DySb [Fm-3m] | r²SCAN+rVV10 | density: 8.06 g/cm³ | energy above competing phases: -293 meV/atom | states at Fermi level: 0.11 per eV per atom
strontium titanium oxide Sr2Ti3O8 [Cmm2, no. 35] | r²SCAN, of the electrons alone, at long wavelengths | birefringence: 0.020 | refractive index: 2.295
LiNb5C4O2 [P-3m1, no. 164] | r²SCAN | net magnetic moment: 0.00 μB per atom
beryllium aluminum oxide BeAl2O4 [Fd-3m, no. 227], temperature: 300 | r²SCAN | lattice thermal conductivity in its best direction at 300 K by the Boltzmann equation in r2SCAN: 35.06 W/(m K) | mean lattice thermal conductivity with one isotope of each element at 300 K by the Boltzmann equation in r2SCAN: 35.14 W/(m K) | share of the heat-carrying phonons' scattering that is by four-phonon collisions at 300 K by the Boltzmann equation in r2SCAN: 4.1 % | free path beyond which half of the heat is carried at 300 K by the Boltzmann equation in r2SCAN: 47.8 nm | lattice thermal conductivity along a at 300 K by the Boltzmann equation in r2SCAN: 35.06 W/(m K) | lattice thermal conductivity along b at 300 K by the Boltzmann equation in r2SCAN: 35.06 W/(m K) [lab value: BeAl2O4 (Pnma): thermal conductivity 23 W/(m K) (single crystal, undoped)]